Simulation summary

Compound; Space group; Method; net spin moment [μB per atom]
Fe6CoSi; R3m; r²SCAN; 2.1
AlOZr3; Cmcm; r²SCAN; 0.0